Simulation summary

With DFT-r2SCAN, we obtain for Li4RhZrO6 [C2] a ΔH_f of -2.24 eV/atom.
With r2SCAN+rVV10, we obtain for tetragonal TlAg2GaSe4 [I-4, tetragonal] a ΔH_f of -0.36 eV/atom.